T-phase (P42/nmc) ZrO<sub>2</sub> (001) film with 6 layers of metal ions and vacuum on both sides, Miller indices referred to a 3.6 × 3.6 × 5.2 Å cell, 2 HF adsorbed per 26 Å² surface cell on each side by r²SCAN+rVV10 (remark: not checked against measurements; it may have no barrier to the lower form; sensitive to the arrangement of H; only metastable; the k-mesh can miss a band edge) -> average bulk-based EA of the two surfaces 3.49 eV